Simulation summary

Calculations on the (001) surface of α-cristobalite SiO2 [P41212] (8.9 Å film) with revPBE yield a conduction band minimum below the vacuum level of 4.0 eV. Measurements on SiO2 (amorphous) find an electron affinity of 0.9 eV (298 K).
With DFT (PBEsol), we obtain for the (11-20) face of Cu₂CdSn [#187] (4.2 Å thick) (remark: doubtful: it includes the strain energy of another functional's geometry) a specific surface energy of 1.0 J m-2.
Calculations on the (110) face of Co [#225] (7.5 Å thick) with SevenNet-l3i5 (machine-learned potential) yield a specific surface energy of 2.3 J m-2. When Co (Fm-3m) is measured, the mean surface energy is 1.95 J/m² (solid at melting point).
With DFT (r2SCAN), we obtain for a neutral Y vacancy in YTaO4 [P21] (24-atom cell, from the pure elements) (remark: doubtful: it includes the strain energy of another functional's geometry) a defect formation enthalpy ΔHf of 13.2 eV.
Calculations on the (100) face of rammelsbergite (NiAs₂) (9.5 Å thick) with MACE-MPA-0 (machine-learned potential) yield a specific surface energy of 1.2 J m-2.
With PBE+D3(BJ), we obtain for Bi substituting for Te (site 1 of 4) in WMoS2Te2 [P3m1] (1 in 12) (remark: doubtful) a net spin magnetic moment per cell of 0.166 μ_B and a maximum spin magnetic moment on a single atom of 0.025 μ_B.
Calculations on the (110) face of Li₃In [#225] (7.0 Å thick) with DFT (PBEsol) (remark: doubtful: it includes the strain energy of another functional's geometry) yield a specific surface energy of 0.7 J m-2.
Calculations on Sr₂HfO₄ [#138] with HSE06@PBE yield a computed widest gap in the density of states around EF of 5.642 eV and a computed HOMO-LUMO energy gap ΔEHL of 5.642 eV.